Relaxed structures from a DFT study of the reaction O-SiMe2Cl* + H2O → O-SiMe2(OH)* + HCl (co-reactant's ligand exchange; following O-H* + SiMe2Cl2 → O-SiMe2Cl* + HCl; the grafted Si is bonded to one O of the surface) on α-cristobalite SiO2(101) with 4.9 single silanols per nm²

They can include metastable forms, forms that only their symmetry keeps from distorting, and reference structures, such as a clean host or a free molecule. Many lattices were held, and may come from another functional. Learned potentials proposed many of the starting structures, and made any amorphous part.

A slab (2 C, 1 Cl, 23 H, 65 O and 33 Si atoms), relaxed in r2SCAN+rVV10 with the first 40 atoms held:
124
Lattice="12.8567 0 0 -2.0524 12.6918 0 0 0 27.5" pbc="T T F"
H 7.08 2.814 6
H 3.353 5.987 6
H -0.375 9.16 6
H 8.755 12.333 6
H 1.73 0.184 6.474
H 10.859 3.357 6.474
H 7.132 6.53 6.474
H 3.405 9.703 6.474
O 5.86 1.102 7.332
O 2.133 4.275 7.332
O 11.262 7.448 7.332
O 7.535 10.621 7.332
Si 6.589 2.542 7.355
Si 2.862 5.715 7.355
Si -0.866 8.888 7.355
Si 8.264 12.061 7.355
Si 2.254 0.294 7.843
O 9.266 0.518 7.774
Si 11.383 3.467 7.843
O 5.539 3.691 7.774
Si 7.656 6.64 7.843
O 1.812 6.864 7.774
Si 3.929 9.813 7.843
O 10.942 10.037 7.774
O 0 2.816 7.898
O 9.129 5.989 7.898
O 5.402 9.162 7.898
O 1.675 12.335 7.898
Si 5.232 0.017 8.345
O 2.383 1.84 8.29
Si 1.505 3.19 8.345
O 11.512 5.013 8.29
Si 10.634 6.363 8.345
O 7.785 8.186 8.29
Si 6.907 9.536 8.345
O 4.058 11.358 8.29
O 7.806 2.577 8.414
O 4.078 5.75 8.414
O 0.351 8.923 8.414
O 9.48 12.096 8.414
Si 10.774 11.238 8.848
Si 9.11 1.721 8.852
O 10.409 2.679 8.864
Si 5.378 4.889 8.85
O 6.678 5.849 8.866
Si 1.652 8.064 8.856
O 2.952 9.024 8.867
O -0.773 12.187 8.869
O 5.241 0.644 9.836
O 1.533 3.845 9.816
O 10.682 7.017 9.816
O 6.895 10.177 9.83
O 5.194 4.268 10.331
O 10.517 10.665 10.336
O 8.953 1.149 10.353
O 1.482 7.482 10.357
O 0.157 2.125 11.231
O 9.212 5.348 11.196
Si 4.609 0.413 11.302
Si 0.885 3.573 11.262
Si 10.004 6.759 11.25
O 5.469 8.554 11.315
Si 6.273 9.962 11.304
O 1.785 11.68 11.299
O -0.166 4.749 11.613
O 8.986 7.963 11.583
O 3.583 1.612 11.658
O 5.292 11.181 11.693
Si 11.063 10.83 11.848
Si 9.456 1.385 11.877
Si 5.703 4.502 11.851
Si 1.954 7.673 11.897
O -0.325 10.172 11.951
O 10.922 0.759 12.134
O 7.176 3.891 12.094
O 9.59 2.956 12.231
O 5.825 6.079 12.154
O 3.428 7.07 12.158
Si 8.714 4.306 12.341
O 2.047 9.236 12.297
Si 1.184 10.596 12.339
O -1.634 12.383 12.266
O 5.781 0.462 12.415
Si 12.478 1.096 12.373
O 2.054 3.631 12.376
O 11.16 6.763 12.384
Si 4.982 7.436 12.386
O 7.476 9.968 12.386
Si -0.384 5.89 12.746
Si 8.765 9.071 12.746
O 8.395 0.647 12.838
Si 3.37 2.776 12.77
O 4.664 3.743 12.835
O 0.898 6.874 12.832
Si 5.075 12.338 12.809
O 10.061 10.042 12.85
O -0.126 1.781 13.832
O 8.916 5.012 13.798
O 1.248 11.256 13.806
O 5.244 7.963 13.901
H 0.803 1.838 14.109
O 2.961 2.157 14.216
H 9.812 4.957 14.162
O -0.745 5.196 14.175
H 6.174 8.08 14.154
O 8.403 8.331 14.151
H 8.725 7.43 14.281
O 4.885 11.691 14.281
H -0.34 4.345 14.375
H 3.561 1.582 14.712
H 4.11 11.967 14.791
H -1.47 10.945 15.361
Si 0.963 11.133 15.408
H -0.993 12.645 15.405
H 0.962 8.698 15.49
H 4.738 8.844 15.592
H 5.172 10.269 15.784
C -0.759 11.654 15.8
H 2.531 9.361 16.029
C 1.446 9.491 16.07
Cl 2.269 12.585 16.199
O 4.816 9.52 16.278
H -0.925 11.669 16.881
H 1.138 9.386 17.114

A slab (2 C, 1 Cl, 23 H, 65 O and 33 Si atoms), relaxed in r2SCAN+rVV10 with the first 40 atoms held:
124
Lattice="12.8567 0 0 -2.0524 12.6918 0 0 0 27.5" pbc="T T F"
H 7.08 2.814 6
H 3.353 5.987 6
H -0.375 9.16 6
H 8.755 12.333 6
H 1.73 0.184 6.474
H 10.859 3.357 6.474
H 7.132 6.53 6.474
H 3.405 9.703 6.474
O 5.86 1.102 7.332
O 2.133 4.275 7.332
O 11.262 7.448 7.332
O 7.535 10.621 7.332
Si 6.589 2.542 7.355
Si 2.862 5.715 7.355
Si -0.866 8.888 7.355
Si 8.264 12.061 7.355
Si 2.254 0.294 7.843
O 9.266 0.518 7.774
Si 11.383 3.467 7.843
O 5.539 3.691 7.774
Si 7.656 6.64 7.843
O 1.812 6.864 7.774
Si 3.929 9.813 7.843
O 10.942 10.037 7.774
O 0 2.816 7.898
O 9.129 5.989 7.898
O 5.402 9.162 7.898
O 1.675 12.335 7.898
Si 5.232 0.017 8.345
O 2.383 1.84 8.29
Si 1.505 3.19 8.345
O 11.512 5.013 8.29
Si 10.634 6.363 8.345
O 7.785 8.186 8.29
Si 6.907 9.536 8.345
O 4.058 11.358 8.29
O 7.806 2.577 8.414
O 4.078 5.75 8.414
O 0.351 8.923 8.414
O 9.48 12.096 8.414
Si 9.11 1.722 8.849
Si 1.648 8.064 8.845
O 10.41 2.678 8.864
Si 5.379 4.893 8.852
O 6.68 5.851 8.864
O 2.953 9.019 8.87
Si 10.776 11.237 8.852
O -0.772 12.187 8.869
O 5.232 0.614 9.845
O 1.556 3.827 9.825
O 10.694 7.021 9.813
O 6.889 10.17 9.838
O 1.428 7.452 10.322
O 10.538 10.659 10.341
O 8.947 1.152 10.35
O 5.205 4.317 10.351
O 0.216 2.06 11.217
O 9.26 5.308 11.168
Si 10.037 6.726 11.249
Si 4.639 0.385 11.33
Si 0.925 3.515 11.272
O 5.512 8.505 11.317
Si 6.304 9.92 11.323
O 1.817 11.652 11.387
O -0.156 4.664 11.626
O 9.004 7.908 11.608
O 3.625 1.59 11.685
Si 1.952 7.603 11.84
O 5.298 11.102 11.772
Si 9.488 1.371 11.863
Si 5.73 4.511 11.872
O -0.288 10.136 11.942
Si 11.098 10.792 11.855
O 3.432 6.981 12.003
O 10.954 0.733 12.07
O 7.208 3.895 12.07
O 9.619 2.935 12.246
Si 8.747 4.291 12.327
O 5.851 6.077 12.266
O 2.081 9.155 12.269
O -1.606 12.34 12.293
O 5.848 0.439 12.398
Si 12.506 1.051 12.36
O 2.08 3.572 12.401
O 11.202 6.715 12.372
Si 4.944 7.406 12.36
O 7.513 9.919 12.393
Si 1.217 10.525 12.381
Si -0.361 5.819 12.742
O 8.451 0.62 12.835
Si 3.418 2.75 12.803
O 4.696 3.74 12.84
O 0.939 6.785 12.803
Si 8.804 9.022 12.767
O 10.097 9.994 12.845
Si 5.129 12.322 12.83
O -0.149 1.755 13.817
O 8.949 5.027 13.771
O 4.959 8.019 13.879
O 1.295 11.038 13.908
H 0.731 1.667 14.211
H 9.833 4.947 14.158
O -0.715 5.143 14.181
O 8.479 8.293 14.182
O 3.105 2.134 14.269
H 8.709 7.357 14.25
H 5.826 8.155 14.284
H -0.352 4.266 14.354
O 4.987 11.85 14.376
H 4.375 11.116 14.656
H 3.866 1.835 14.791
H 3.677 9.15 14.768
H 1.022 7.959 14.902
H 6.501 0.499 15.219
O 3.362 9.957 15.211
Si 1.739 10.303 15.324
H -0.314 8.96 15.473
C 0.756 8.761 15.595
Cl 6.017 1.617 15.762
H 2.2 12.393 16.55
H 0.911 8.388 16.611
C 1.535 11.534 16.676
H 0.507 11.907 16.695
H 1.749 11.085 17.649

A slab (2 C, 1 Cl, 23 H, 65 O and 33 Si atoms), relaxed in r2SCAN+rVV10 with the first 40 atoms held:
124
Lattice="12.8567 0 0 -2.0524 12.6918 0 0 0 27.5" pbc="T T F"
H 7.08 2.814 6
H 3.353 5.987 6
H -0.375 9.16 6
H 8.755 12.333 6
H 1.73 0.184 6.474
H 10.859 3.357 6.474
H 7.132 6.53 6.474
H 3.405 9.703 6.474
O 5.86 1.102 7.332
O 2.133 4.275 7.332
O 11.262 7.448 7.332
O 7.535 10.621 7.332
Si 6.589 2.542 7.355
Si 2.862 5.715 7.355
Si -0.866 8.888 7.355
Si 8.264 12.061 7.355
Si 2.254 0.294 7.843
O 9.266 0.518 7.774
Si 11.383 3.467 7.843
O 5.539 3.691 7.774
Si 7.656 6.64 7.843
O 1.812 6.864 7.774
Si 3.929 9.813 7.843
O 10.942 10.037 7.774
O 0 2.816 7.898
O 9.129 5.989 7.898
O 5.402 9.162 7.898
O 1.675 12.335 7.898
Si 5.232 0.017 8.345
O 2.383 1.84 8.29
Si 1.505 3.19 8.345
O 11.512 5.013 8.29
Si 10.634 6.363 8.345
O 7.785 8.186 8.29
Si 6.907 9.536 8.345
O 4.058 11.358 8.29
O 7.806 2.577 8.414
O 4.078 5.75 8.414
O 0.351 8.923 8.414
O 9.48 12.096 8.414
Si 1.644 8.062 8.849
Si 10.777 11.239 8.844
Si 9.11 1.722 8.852
O 10.41 2.678 8.864
Si 5.377 4.892 8.858
O 6.68 5.848 8.865
O 2.953 9.015 8.87
O -0.771 12.188 8.869
O 5.269 0.648 9.836
O 1.55 3.842 9.817
O 10.684 7.02 9.816
O 6.905 10.123 9.855
O 1.376 7.471 10.325
O 10.538 10.664 10.334
O 8.961 1.151 10.356
O 5.199 4.31 10.355
O 0.189 2.095 11.212
O 9.257 5.32 11.193
Si 4.659 0.367 11.301
Si 0.917 3.54 11.262
Si 10.042 6.732 11.259
O 1.881 11.61 11.255
O 5.547 8.496 11.44
Si 6.334 9.899 11.351
O -0.143 4.699 11.631
O 9.018 7.921 11.636
O 3.602 1.528 11.685
O 5.354 11.128 11.725
Si 1.96 7.599 11.828
Si -1.725 10.826 11.827
Si 9.486 1.375 11.875
Si 5.709 4.5 11.885
O 3.426 6.945 11.869
O -0.257 10.164 11.899
O 10.954 0.743 12.112
O 7.195 3.893 12.078
O 9.606 2.94 12.254
Si 8.731 4.295 12.34
O 5.803 6.049 12.312
O 2.097 9.154 12.261
Si 1.265 10.532 12.289
O -1.579 12.376 12.257
O 5.829 0.41 12.421
Si 12.511 1.075 12.359
O 2.09 3.575 12.372
O 11.212 6.734 12.377
Si 4.885 7.385 12.433
O 7.561 9.948 12.414
O 8.439 0.623 12.843
Si 3.396 2.711 12.777
O 4.699 3.661 12.838
Si -0.346 5.848 12.755
O 0.949 6.816 12.829
Si 8.865 9.062 12.77
O 10.151 10.038 12.843
Si 5.131 12.302 12.81
O -0.104 1.758 13.822
O 8.918 5.016 13.794
O 1.347 11.197 13.757
O 4.699 7.886 13.934
H 0.819 1.78 14.121
O 2.983 2.101 14.229
H 9.814 4.982 14.16
O -0.713 5.166 14.188
O 8.664 8.381 14.238
H 8.614 7.416 14.265
O 4.975 11.642 14.29
H -0.348 4.29 14.364
H 5.341 8.42 14.482
H 3.586 1.514 14.704
H 4.276 11.971 14.873
H 6.011 10.259 15.067
H 7.154 9.198 15.155
H 1.394 8.501 15.441
H 3.003 9.219 15.425
O 6.234 9.376 15.408
H -1.156 10.457 15.434
Si 1.233 10.927 15.359
H -0.858 12.191 15.605
C 1.996 9.326 15.839
C -0.504 11.201 15.905
Cl 2.407 12.479 16.176
H 2.048 9.215 16.925
H -0.613 11.11 16.989

A slab (2 C, 1 Cl, 23 H, 65 O and 33 Si atoms), relaxed in r2SCAN+rVV10 with the first 40 atoms held:
124
Lattice="12.8567 0 0 -2.0524 12.6918 0 0 0 27.5" pbc="T T F"
H 7.08 2.814 6
H 3.353 5.987 6
H -0.375 9.16 6
H 8.755 12.333 6
H 1.73 0.184 6.474
H 10.859 3.357 6.474
H 7.132 6.53 6.474
H 3.405 9.703 6.474
O 5.86 1.102 7.332
O 2.133 4.275 7.332
O 11.262 7.448 7.332
O 7.535 10.621 7.332
Si 6.589 2.542 7.355
Si 2.862 5.715 7.355
Si -0.866 8.888 7.355
Si 8.264 12.061 7.355
Si 2.254 0.294 7.843
O 9.266 0.518 7.774
Si 11.383 3.467 7.843
O 5.539 3.691 7.774
Si 7.656 6.64 7.843
O 1.812 6.864 7.774
Si 3.929 9.813 7.843
O 10.942 10.037 7.774
O 0 2.816 7.898
O 9.129 5.989 7.898
O 5.402 9.162 7.898
O 1.675 12.335 7.898
Si 5.232 0.017 8.345
O 2.383 1.84 8.29
Si 1.505 3.19 8.345
O 11.512 5.013 8.29
Si 10.634 6.363 8.345
O 7.785 8.186 8.29
Si 6.907 9.536 8.345
O 4.058 11.358 8.29
O 7.806 2.577 8.414
O 4.078 5.75 8.414
O 0.351 8.923 8.414
O 9.48 12.096 8.414
Si 9.11 1.72 8.85
Si 1.645 8.063 8.848
Si 10.777 11.24 8.842
O 10.409 2.679 8.864
Si 5.376 4.891 8.856
O 6.68 5.847 8.866
O 2.953 9.016 8.87
O -0.771 12.188 8.868
O 5.283 0.653 9.834
O 1.559 3.846 9.816
O 10.655 7.001 9.83
O 6.916 10.136 9.847
O 8.964 1.12 10.342
O 5.182 4.302 10.348
O 1.396 7.475 10.33
O 10.537 10.663 10.327
O 0.183 2.112 11.202
O 1.901 11.608 11.239
Si 4.673 0.365 11.297
Si 0.928 3.548 11.263
O 9.269 5.353 11.313
Si 10.059 6.762 11.31
Si 6.363 9.902 11.344
O 5.606 8.48 11.432
O -0.116 4.715 11.643
O 3.613 1.517 11.687
O 9.074 7.973 11.707
O 5.341 11.103 11.716
Si 1.989 7.608 11.828
Si -1.706 10.838 11.809
Si 9.505 1.353 11.853
Si 5.724 4.469 11.868
O 3.461 6.964 11.872
O -0.241 10.159 11.86
O 7.2 3.834 12.014
O 10.973 0.716 12.088
O 9.622 2.918 12.206
O -1.531 12.394 12.214
Si 12.525 1.071 12.337
O 5.827 6.018 12.298
O 2.121 9.165 12.262
Si 1.272 10.532 12.264
O 5.84 0.398 12.424
O 2.101 3.56 12.375
Si 8.719 4.253 12.372
O 11.267 6.763 12.388
Si 4.937 7.365 12.407
O 7.574 9.993 12.411
O 8.463 0.594 12.829
Si 3.409 2.702 12.777
O 4.713 3.648 12.837
Si -0.307 5.862 12.771
O 0.996 6.825 12.84
Si 8.881 9.123 12.833
Si 5.147 12.29 12.79
O 10.182 10.092 12.855
O 1.326 11.206 13.735
O -0.104 1.74 13.809
O 8.772 4.81 13.889
O 4.764 7.883 13.92
H 0.818 1.77 14.11
O 3.009 2.087 14.234
H 9.608 5.148 14.23
O -0.627 5.187 14.214
H -0.385 4.261 14.329
O 8.677 8.486 14.297
O 4.99 11.642 14.288
H 5.444 8.374 14.417
H 3.621 1.496 14.689
H 7.932 8.853 14.806
H 4.225 11.92 14.814
H 5.955 10.375 15.044
H 1.211 8.447 15.304
H 2.854 9.079 15.309
Si 1.178 10.881 15.32
O 6.363 9.552 15.397
H -1.234 10.532 15.389
H -0.843 12.239 15.634
C 1.856 9.222 15.734
C -0.541 11.22 15.887
Cl 2.428 12.342 16.2
H 6.161 9.531 16.337
H 1.901 9.059 16.814
H -0.644 11.087 16.967
